With r2SCAN+rVV10, we obtain for Zr(NEtMe)4 adsorbed on Si(100)-(2×1), with one OH and one H on each dimer, and every OH on the same side of the row (coverage 0.42 per nm², intact) (remark: at best metastable, as a reacted form is lower in r2SCAN+rVV10) a shortest interfacial Zr-O bond, adsorbate Zr to substrate O of 2.57 angstrom, a shortest H···N hydrogen-bond distance (surface O-H donor) of 1.70 angstrom, a maximum adsorption-induced Zr–N bond length change of 0.090 angstrom and a maximum adsorption-induced C–N bond length change of 0.016 angstrom.
Calculations on Zr(NEtMe)4 adsorbed on bare anatase TiO2(101) (coverage 0.52 per nm², intact) with r2SCAN+rVV10 (remark: partly dissociated, with a bond stretched by over 18%) yield a shortest interfacial Zr-O bond, adsorbate Zr to substrate O of 2.08 angstrom, a shortest interfacial N-Ti bond, adsorbate N to substrate Ti of 2.10 angstrom, a maximum adsorption-induced Zr–N bond length change of 0.438 angstrom, a maximum adsorption-induced C–N bond length change of 0.051 angstrom and a maximum adsorption-induced C–H bond length change of -0.018 angstrom.
With r2SCAN+rVV10, we obtain for Zr(NEtMe)4 adsorbed on dried amorphous SiO2, with strained, exposed Si and 1.4 free OH per nm² (coverage 0.69 per nm², intact) (remark: one small patch, and a learned potential made the glass; the surface is metastable, as it has a lower form; at best metastable, as a reacted form is lower in r2SCAN+rVV10) a shortest interfacial Zr-O bond, adsorbate Zr to substrate O of 2.36 angstrom, a shortest interfacial N-Si bond, adsorbate N to substrate Si of 1.82 angstrom, a maximum adsorption-induced Zr–N bond length change of 0.342 angstrom, a maximum adsorption-induced C–N bond length change of 0.039 angstrom and a maximum adsorption-induced C–H bond length change of -0.012 angstrom.
With r2SCAN+rVV10, we obtain for ZrCp(NMe2)3 adsorbed on bare amorphous InGaZnO4 (coverage 0.86 per nm², intact) (remark: one small patch, and a learned potential made the glass; at best metastable, as a reacted form is lower in r2SCAN+rVV10) a shortest interfacial Zr-O bond, adsorbate Zr to substrate O of 2.12 angstrom, a shortest interfacial N-Zn bond, adsorbate N to substrate Zn of 2.06 angstrom, a shortest interfacial N-Ga bond, adsorbate N to substrate Ga of 1.99 angstrom, a maximum adsorption-induced Zr–N bond length change of 0.320 angstrom, a maximum adsorption-induced Zr–C bond length change of -0.071 angstrom and a maximum adsorption-induced C–N bond length change of 0.037 angstrom.
With r2SCAN+rVV10, we obtain for Zr(OEt)4 adsorbed on hydroxylated α-Al2O3(0001), with 15.3 bridging OH per nm² (coverage 0.73 per nm², intact) a shortest interfacial Zr-O bond, adsorbate Zr to substrate O of 2.33 angstrom, a shortest hydrogen bond donated by surface O-H groups, H···O distance of 1.73 angstrom, a maximum adsorption-induced Zr–O bond length change of 0.084 angstrom and a maximum adsorption-induced C–O bond length change of 0.017 angstrom.
Calculations on ZrCl4 adsorbed on Ru(0001), with a quarter layer of O in hcp hollows (2×2) (coverage 0.99 per nm², intact) with vdW-DF2 yield a shortest interfacial Zr-O bond, adsorbate Zr to substrate O of 2.12 angstrom.
Calculations on Zr(NMe2)4 adsorbed on TiN(111), with a full layer of O in the places of the next N (coverage 0.68 per nm², intact) with r2SCAN+rVV10 (remark: partly dissociated, with a bond stretched by over 18%; an idealized termination; at best metastable, as a reacted form is lower in r2SCAN+rVV10; a bond of the surface opens) yield a shortest interfacial Zr-O bond, adsorbate Zr to substrate O of 2.17 angstrom, a shortest interfacial N-Ti bond, adsorbate N to substrate Ti of 1.97 angstrom, a maximum adsorption-induced Zr–N bond length change of 0.483 angstrom, a maximum adsorption-induced C–N bond length change of 0.032 angstrom and a maximum adsorption-induced C–H bond length change of -0.012 angstrom.
Calculations on ZrCp(NMe2)3 adsorbed on Ir(111), with a quarter layer of O in fcc hollows (2×2) (coverage 0.98 per nm², intact) with rev-vdW-DF2 yield a shortest interfacial Zr-O bond, adsorbate Zr to substrate O of 2.32 angstrom.